Calculated properties

formula	functional	remark	E_diss at 0 K [eV]
gas-phase dissociation W(O)Me⁻ → WO⁻ + CH3	ωB97M-V//ωB97X-D3(BJ)	not checked against measurements	3.08